DFT results

r2SCAN-D4//ωB97X-D3(BJ) predicts that the gas-phase dissociative ionization e⁻ + Co(vtms)(CO)2(NO) → Co(vtms)(CO)(NO) + CO⁺ + 2 e⁻ (vtms: vinyltrimethylsilane) (remark: not checked against measurements) has an Eth (thermochemical, 0 K) of 15.25 eV.